{"compound": "VCoSi", "space_group": "F-43m", "system": "+2.4% biaxial strain in the (001) plane", "method": "PET-OMat-S (machine-learned potential)", "remark": "without LO-TO splitting", "highest zone-center phonon frequency [cm-1]": 364}
{"compound": "FeCu2Ga4", "space_group": "I4/mmm", "method": "PET-OMat-S (machine-learned potential)", "remark": "without LO-TO splitting", "highest zone-center phonon frequency [cm-1]": 274}
{"compound": "Cu3Sn", "space_group": "Pm-3m", "method": "DFT-r2SCAN", "remark": "without LO-TO splitting", "highest zone-center phonon frequency [cm-1]": 203}
{"compound": "HfZr2Cu", "space_group": "P4/mmm", "system": "+1.6% biaxial strain in the (001) plane", "method": "DFT-r2SCAN", "remark": "without LO-TO splitting", "highest zone-center phonon frequency [cm-1]": 174}